Simulation summary

LaNiO3/t-KNbO3 (P4mm)/LaNiO3 (001) junction with NiO2-terminated electrodes at zero bias (short circuit), ferroelectric thickness 17 cation layers, KO terminal planes, cubic perovskite LaNiO3 contacts strained to match the film, ideally abrupt interfaces, one domain by r2SCAN+rVV10 (remark: not checked against measurements) -> out-of-plane strain in the film's middle (relative to the bulk at the same in-plane lattice) -0.7 %, mean out-of-plane polar cation-anion offset in the bulk 0.14 Å
a shorted capacitor of tetragonal (P4mm) KNbO3 (001) between Ru-ended RuAl(001) electrodes, 17 cation planes thick, ending in KO, CsCl-type RuAl strained to fit the film, abrupt single-domain model by r2SCAN+rVV10 (remark: not checked against measurements; the electrode is strained by up to 5.8%) -> out-of-plane strain in the film's middle (relative to the bulk at the same in-plane lattice) -0.4 %